Simulation summary

PBEsol run on HfNbTi₂O₈ (Cmmm) finished: formation energy = -3.06 eV/atom
MACE-MPA-0 (machine-learned potential) run on rock-salt cerium monoxide finished: formation energy = -3.01 eV/atom
HSE06 run on Pd6Al5 (Immm) (remark: doubtful: it includes the strain energy of another functional's geometry) finished: formation energy = -0.98 eV/atom
r2SCAN run on Ti₄FeRh (P4/mmm) finished: formation energy = -0.38 eV/atom
SevenNet-0 (machine-learned potential) run on Al₂S₃ (aluminium sulfide) (I4₁md) finished: formation energy = -1.05 eV/atom [experiment: Al2S3 (P61): formation enthalpy = -172.9 kcal/mol (298 K, combustion microbomb calorimetry)]
N12 run on PtNi₆ (R3̄) (remark: doubtful: it includes the strain energy of another functional's geometry) finished: formation energy = -0.04 eV/atom
SCAN+rVV10 run on Al₅NAs₃Sb (Cm) (remark: doubtful: it includes the strain energy of another functional's geometry) finished: formation energy = -0.51 eV/atom
HSE06 run on ordered Ba₀.₅Sr₀.₅Au₃Ga₂ (P6/mmm) (remark: doubtful: it includes the strain energy of another functional's geometry) finished: formation energy = -0.46 eV/atom
PET-OMat-S (machine-learned potential) run on Ca₂Pt₂Cd (Immm) finished: formation energy = -0.83 eV/atom
r2SCAN run on Rb₂LiAlF₆ (P3̄m1) finished: formation energy = -3.45 eV/atom
HSE06 run on YIn₃Ir₄O₁₄ (R3̄m) (remark: doubtful) finished: formation energy = -1.37 eV/atom
r²SCAN+rVV10 run on rhombohedral Ni3Se2 (R32) finished: formation energy = -0.30 eV/atom [experiment: formation enthalpy = -179.5 kJ/mol (298.15 K, direct reaction calorimetry)]